compound; system; theory; remark; energy barrier for the surface reaction from the adsorbed initial state [eV]; energy of the activated complex relative to the reactant in the gas phase [eV]
reaction Ru(PhEt)(chd)* → Ru(PhEt)* + chd* on Ru(0001) precovered with 5.0 O per nm²; 1.59 nm² cell, PhEt: ethylbenzene, chd: 1,3-cyclohexadiene; optB88-vdW//rev-vdW-DF2; "the same calculation in rev-vdW-DF2 missed its lab check on clean surfaces' barriers; DFT didn't follow the whole path"; 3.74; 1.98